First-principles data

TiPdPt2Si3Ge in Pm by PBE (remark: doubtful: it includes the strain energy of another functional's geometry) -> energy of mixing from TiPt3Si3Ge and TiPd3Si3Ge in the Pm structure -6.931 meV/atom